Q: What does PET-MAD-S 1.6+D3(BJ) (machine-learned potential) give for V<sub>2</sub>LuYO<sub>8</sub> (#119)?
A: The shear modulus (Hill average) is 52.42 GPa, the Young's modulus (Hill average) is 139.4 GPa, the elastic constant C11 is 251.7 GPa, the elastic constant C12 is 53.41 GPa, the elastic constant C13 is 80.62 GPa and the elastic constant C33 is 306.2 GPa.

Task: estimate the GFN1-xTB (tight binding) result for Sn2Si3Ge5 (Imm2).
Answer: shear modulus (Hill average) 31.95 GPa, Young's modulus (Hill average) 83.34 GPa, Poisson's ratio (Hill average) 0.304 and Vickers hardness (empirical estimate) 4.825 GPa